DFT results

InGaZnO4 with an amorphous structure, O atom (neighbours Ga at 1.92 Å (which has 4 O), Ga at 2.12 Å (5 O), In at 2.16 Å (5 O), In at 2.22 Å (5 O); 3.6 Å from the defect) at interstitial H (charge -1; as H on metal; nearest metals Zn at 1.7 Å, In at 1.9 Å, Zn at 2.6 Å, Zn at 3.4 Å and Ga at 3.4 Å) by LAK on r²SCAN geometries (remark: such values missed their lab check; a learned potential made the glass; usually not the lowest form at this charge) -> ¹⁷O quadrupole coupling constant (C_Q) 2.87 MHz, asymmetry parameter of the nuclear quadrupole interaction 0.32